{"formula": "ScAl7O12(011) slab", "sg": "Pc", "xc": "r2SCAN", "E_surf [J/m²]": 1.8}